Simulation summary

Task: estimate the one-shot HSE06 on r2SCAN+rVV10 orbitals and geometries result for a substrate-free HfO₂ film with a thickness of 8 cation layers, cut parallel to the (101) plane of the polar Pca21 crystal (after in-plane cell relaxation, using pre-relaxation areas, no surface passivation, c as polar axis, P+ and P− faces as cut) (remark: not checked against measurements; the film left that phase as it relaxed, and what it became depends on the search).
Answer: excess energy per surface area (mean of both faces, relative to the crystal) 1.084 J/m² and energy relative to the bulk monoclinic (P21/c) phase 379.7 meV per cation